Computed values

Crystal	Case	Functional	Shortest Sn-Cl distance (center to ligand) [Å]	Longest Sn-Cl distance (center to ligand) [Å]	Sn-O distance [Å]	Smallest Cl-Sn-Cl angle [degrees]	Largest Cl-Sn-Cl angle [degrees]	Smallest Cl-Sn-O angle [degrees]
gaseous SnCl4(thf)	name: tetrachloro(tetrahydrofuran)tin	ωB97X-D3(BJ)	2.298	2.317	2.337	98	118	81